## Li5Tl2 (R-3m)
r²SCAN results
wavelength (dip in reflectance): 440 nm
reflectance (dip in reflectance): 32 %

## Y$_{3}$MgCu$_{4}$ (#166)
r²SCAN results
wavelength (dip in reflectance): 430 nm
reflectance (dip in reflectance): 31 %

## La$_{4}$C$_{5}$ (#55)
r²SCAN results
wavelength (dip in reflectance): 420 nm
reflectance (dip in reflectance): 25 %

## ZrRuAl$_{3}$ (#221)
r²SCAN results
wavelength (dip in reflectance): 520 nm
reflectance (dip in reflectance): 45 %